1. Mg4SeTe3 (space group R3m): GW (G0W0@r2SCAN) calculated energy gap 3.49 eV
2. Y-Co-Ni-In compound Y2CoNiIn4 (space group Amm2, orthorhombic): HISS calculated energy gap 0.00 eV
3. V-Ni compound V5Ni (space group P2/m, monoclinic), (001) plane strained biaxially by +0.5%: HISS calculated energy gap 0.00 eV
4. ordered Mg0.75Zn0.25O (space group P-6m2, hexagonal): HSE calculated energy gap 4.13 eV
5. TaZr2S5Se (space group P3m1, trigonal): LDA calculated energy gap 0.00 eV
6. MoAsP (space group Pmn2_1, orthorhombic): WC calculated energy gap 0.00 eV
7. HfZrPtTe6 (hafnium zirconium platinum telluride) (space group P3m1, trigonal): GGA-PBEsol calculated energy gap 0.00 eV
8. ordered SrMgAgSi1.5Ge0.5 (space group C2, monoclinic): HSE03 calculated energy gap 0.00 eV
9. La2PdCuGe2 (space group P-6m2), +1.6% uniaxial strain along [1-100]: HISS calculated energy gap 0.00 eV
10. SrLi2GeS2Se2 (space group C2, monoclinic), (001) plane strained biaxially by +2%: rev-vdW-DF2 calculated energy gap 1.61 eV
11. TeSe2 (space group R-3m, rhombohedral), +1.5% uniaxial deformation along [1-100]: HSE06+D3 calculated energy gap 0.40 eV
12. VMoSb4 (vanadium molybdenum antimonide) (space group Cm, monoclinic): OFR2 calculated energy gap 0.00 eV
13. CaZrPt2 (space group P4/mmm): optB88-vdW calculated energy gap 0.00 eV
14. ordered Hf0.5Ti0.5RuO4 (space group Cmmm, orthorhombic): HSE calculated energy gap 0.00 eV
15. Sc6As2PSe3 (space group C2/m, monoclinic): SG4 calculated energy gap 0.00 eV
16. Sr2Bi2S7 (space group Imma): HSE calculated energy gap 0.00 eV